Mn₃Pt₄Al [I4/mmm, tetragonal] / r2SCAN meta-GGA / mean atoms-in-molecules (AIM) charge on Mn: 0.97 e / mean atoms-in-molecules (AIM) charge on Pt: -1.25 e / mean atoms-in-molecules (AIM) charge on Al: 2.08 e
PbSnVCl₆ [P3̄1c, trigonal] / r2SCAN+U+rVV10 / mean atoms-in-molecules (AIM) charge on Pb: 1.35 e / mean atoms-in-molecules (AIM) charge on Sn: 1.39 e / mean atoms-in-molecules (AIM) charge on V: 1.45 e / mean atoms-in-molecules (AIM) charge on Cl: -0.70 e
Rh2ZnAl [Pmma] / r2SCAN meta-GGA / mean atoms-in-molecules (AIM) charge on Rh: -1.27 e / mean atoms-in-molecules (AIM) charge on Zn: 0.46 e / mean atoms-in-molecules (AIM) charge on Al: 2.09 e
PdIr₃Se₈ [C2/m, monoclinic] / r2SCAN+rVV10 / mean atoms-in-molecules (AIM) charge on Pd: 0.27 e / mean atoms-in-molecules (AIM) charge on Ir: 0.25 e / mean atoms-in-molecules (AIM) charge on Se: -0.13 e
ordered ScAs₀.₂₅P₀.₇₅ [Cmmm, orthorhombic] / r2SCAN meta-GGA / mean atoms-in-molecules (AIM) charge on Sc: 1.70 e / mean atoms-in-molecules (AIM) charge on As: -1.63 e / mean atoms-in-molecules (AIM) charge on P: -1.73 e
PbZrO₃ [Pbam, orthorhombic] / r2SCAN meta-GGA / mean atoms-in-molecules (AIM) charge on Pb: 1.37 e / mean atoms-in-molecules (AIM) charge on Zr: 2.67 e / mean atoms-in-molecules (AIM) charge on O: -1.35 e
Co4Ni7Ir [P-1] / r2SCAN meta-GGA / mean atoms-in-molecules (AIM) charge on Co: 0.19 e / mean atoms-in-molecules (AIM) charge on Ni: -0.02 e / mean atoms-in-molecules (AIM) charge on Ir: -0.62 e
BaRh2Ge2 [I4/mmm] / r2SCAN meta-GGA / mean atoms-in-molecules (AIM) charge on Ba: 1.31 e / mean atoms-in-molecules (AIM) charge on Rh: -0.56 e / mean atoms-in-molecules (AIM) charge on Ge: -0.10 e
NiPdAu₂Bi₆ [P2₁/c, monoclinic] / r2SCAN+rVV10 / mean atoms-in-molecules (AIM) charge on Ni: -0.30 e / mean atoms-in-molecules (AIM) charge on Pd: -0.39 e / mean atoms-in-molecules (AIM) charge on Au: -0.60 e / mean atoms-in-molecules (AIM) charge on Bi: 0.32 e
Cu4In [Imma] / r2SCAN meta-GGA / mean atoms-in-molecules (AIM) charge on Cu: -0.10 e / mean atoms-in-molecules (AIM) charge on In: 0.39 e
ScPd₄Ga₃ [R3̄m, rhombohedral] / r2SCAN meta-GGA / mean atoms-in-molecules (AIM) charge on Sc: 1.63 e / mean atoms-in-molecules (AIM) charge on Pd: -0.72 e / mean atoms-in-molecules (AIM) charge on Ga: 0.42 e
Sr2RhAl2 [R-3m] / r2SCAN meta-GGA / mean atoms-in-molecules (AIM) charge on Sr: 0.94 e / mean atoms-in-molecules (AIM) charge on Rh: -3.70 e / mean atoms-in-molecules (AIM) charge on Al: 0.91 e
Rb₃ThPu₂S₆ [C2/m, monoclinic] / r2SCAN+rVV10 / mean atoms-in-molecules (AIM) charge on Rb: 0.79 e / mean atoms-in-molecules (AIM) charge on Th: 2.32 e / mean atoms-in-molecules (AIM) charge on Pu: 1.69 e / mean atoms-in-molecules (AIM) charge on S: -1.35 e
NpTe2 [P4/nmm] / r2SCAN+rVV10 / mean atoms-in-molecules (AIM) charge on Np: 1.62 e / mean atoms-in-molecules (AIM) charge on Te: -0.81 e
Y₂GaAl₂ [C2/m, monoclinic] / r2SCAN meta-GGA / mean atoms-in-molecules (AIM) charge on Y: 1.47 e / mean atoms-in-molecules (AIM) charge on Ga: -1.90 e / mean atoms-in-molecules (AIM) charge on Al: -0.52 e
MgMnF₄ [C2/c, monoclinic] / r2SCAN+U / mean atoms-in-molecules (AIM) charge on Mg: 1.80 e / mean atoms-in-molecules (AIM) charge on Mn: 1.67 e / mean atoms-in-molecules (AIM) charge on F: -0.87 e
Na₃TeCl₇ [Cm, monoclinic] / r2SCAN+rVV10 / mean atoms-in-molecules (AIM) charge on Na: 0.89 e / mean atoms-in-molecules (AIM) charge on Te: 1.84 e / mean atoms-in-molecules (AIM) charge on Cl: -0.65 e
WMo2Ga8 [C2/m] / r2SCAN meta-GGA / mean atoms-in-molecules (AIM) charge on W: -0.01 e / mean atoms-in-molecules (AIM) charge on Mo: 0.09 e / mean atoms-in-molecules (AIM) charge on Ga: -0.02 e
CsTaTeO₆ [P312, trigonal] / r2SCAN meta-GGA / mean atoms-in-molecules (AIM) charge on Cs: 0.93 e / mean atoms-in-molecules (AIM) charge on Ta: 3.01 e / mean atoms-in-molecules (AIM) charge on Te: 3.42 e / mean atoms-in-molecules (AIM) charge on O: -1.23 e
K₂PtRh₂Se₆ [C2/m, monoclinic] / r2SCAN+rVV10 / mean atoms-in-molecules (AIM) charge on K: 0.80 e / mean atoms-in-molecules (AIM) charge on Pt: 0.20 e / mean atoms-in-molecules (AIM) charge on Rh: 0.36 e / mean atoms-in-molecules (AIM) charge on Se: -0.42 e
V2Pd8As [Immm] / r2SCAN meta-GGA / mean atoms-in-molecules (AIM) charge on V: 1.27 e / mean atoms-in-molecules (AIM) charge on Pd: -0.35 e / mean atoms-in-molecules (AIM) charge on As: 0.24 e
K₂AgRhBr₆ [P3̄m1, trigonal] / r2SCAN+rVV10 / mean atoms-in-molecules (AIM) charge on K: 0.88 e / mean atoms-in-molecules (AIM) charge on Ag: 0.52 e / mean atoms-in-molecules (AIM) charge on Rh: 0.72 e / mean atoms-in-molecules (AIM) charge on Br: -0.50 e
Sc3AgZn2 [P4/mmm] / r2SCAN meta-GGA / mean atoms-in-molecules (AIM) charge on Sc: 1.48 e / mean atoms-in-molecules (AIM) charge on Ag: -1.54 e / mean atoms-in-molecules (AIM) charge on Zn: -1.45 e
Tb₂CuGe₄O₁₂ [P1̄, triclinic] / r2SCAN+U / mean atoms-in-molecules (AIM) charge on Tb: 2.27 e / mean atoms-in-molecules (AIM) charge on Cu: 1.29 e / mean atoms-in-molecules (AIM) charge on Ge: 2.49 e / mean atoms-in-molecules (AIM) charge on O: -1.32 e